According to DFT-HSE06, oxygen vacancy near the a-HfO$_2$/a-In$_3$GaZn$_2$O$_8$ interface (6.3 Å into the amorphous In3GaZn2O8 from interface 2, total charge 0, reaction: the O vacancy + H2 → 2 H on its cations) (remark: one path at one site in one model; may include a change elsewhere in the stack; not checked against measurements) has an energy change from the isolated neutral site and gaseous H$_2$ to the initial state of 0.45 eV, a transition-state energy relative to the isolated neutral site and gas-phase H$_2$ of 1.17 eV and a relative energy of the final state (zero: separated neutral site and H$_2$ gas molecule) of 0.09 eV. According to DFT-r2SCAN, oxygen vacancy near the a-Al$_2$O$_3$/a-InGa$_3$Zn$_2$O$_8$ interface (0.7 Å into the amorphous Al2O3 from interface 1, total charge 0, reaction: the O vacancy + H2 → 2 H on its cations) (remark: one path at one site in one model; the reactants have a lower arrangement; not checked against measurements) has an energy change from the isolated neutral site and gaseous H$_2$ to the initial state of 1.00 eV. At the r2SCAN+rVV10 level, V_O near the m-HfO$_2$(001)/a-SiO$_2$ interface (0.2 Å into the monoclinic HfO2 from interface 1, total charge 0, reaction: the O vacancy + H2 → 2 H on its cations) (remark: one path at one site in one model; not checked against measurements) shows an energy change from the isolated neutral site and gaseous H$_2$ to the initial state of -0.12 eV, a transition-state energy relative to the isolated neutral site and gas-phase H$_2$ of 0.62 eV and a relative energy of the final state (zero: separated neutral site and H$_2$ gas molecule) of -1.02 eV. According to HISS, a regular Ga-O bond near the interface of amorphous Al2O3 on amorphous In3GaZn2O8 (0.4 Å into the amorphous Al2O3 from interface 1, total charge 0, reaction: Ga-O + H2 → Ga-H + H-O) (remark: one path at one site in one model; not checked against measurements) has an energy change from the isolated neutral site and gaseous H$_2$ to the initial state of 0.32 eV, a transition-state energy relative to the isolated neutral site and gas-phase H$_2$ of 1.76 eV and a relative energy of the final state (zero: separated neutral site and H$_2$ gas molecule) of 1.40 eV. At the HISS level, a regular Si-N bond near the interface of nitrided SiO2 on 4H-SiC(11-20) (0.8 Å into the 4H-SiC from interface 1, total charge 0, reaction: Si-N + H2 → Si-H + H-N) (remark: one path at one site in one model; not checked against measurements) shows an energy change from the isolated neutral site and gaseous H$_2$ to the initial state of 0.26 eV, a transition-state energy relative to the isolated neutral site and gas-phase H$_2$ of 2.39 eV and a relative energy of the final state (zero: separated neutral site and H$_2$ gas molecule) of 1.23 eV. According to HISS, V_O near the a-SiO$_2$/a-InGaZnO$_4$ interface, model 2 (0.5 Å into the amorphous InGaZnO4 from interface 2, total charge 0, reaction: among the atoms of the O vacancy + H2, a step that breaks In-Si, Zn-O and H-H and forms In-O, In-O, In-O, In-H, Zn-O, Zn-O and Si-H) (remark: one path at one site in one model; not checked against measurements) has an energy change from the isolated neutral site and gaseous H$_2$ to the initial state of 0.40 eV and a relative energy of the final state (zero: separated neutral site and H$_2$ gas molecule) of -0.57 eV. According to DFT-r2SCAN, non-defect In-O bond near the interface of a-InGaZnO$_4$ covered by a-Al$_2$O$_3$ (3.3 Å into the amorphous InGaZnO4 from interface 2, total charge 0, reaction: In-O + H2 → In-H + H-O) (remark: one path at one site in one model; may include a change elsewhere in the stack; not checked against measurements) has an energy change from the isolated neutral site and gaseous H$_2$ to the initial state of 0.26 eV and a transition-state energy relative to the isolated neutral site and gas-phase H$_2$ of 1.27 eV. At the DFT-HSE06 level, a regular Al-O bond near the amorphous Al$_2$O$_3$/bixbyite In$_2$O$_3$(001) interface (0.4 Å into the amorphous Al2O3 from interface 1, total charge 0, reaction: Al-O + H2 → Al-H + H-O) (remark: one path at one site in one model; the bonds that change differ from those named; not checked against measurements) shows an energy change from the isolated neutral site and gaseous H$_2$ to the initial state of 1.09 eV, a transition-state energy relative to the isolated neutral site and gas-phase H$_2$ of 2.29 eV and a relative energy of the final state (zero: separated neutral site and H$_2$ gas molecule) of 2.14 eV.